DFT results

formula  theory  heat of formation [eV atom⁻¹]
anti-K2NiF4-type Ba4As2O  LDA  -1.8